PtAgCu6 in P4/mmm by r2SCAN+SOC => ΔE_f -0.03 eV/atom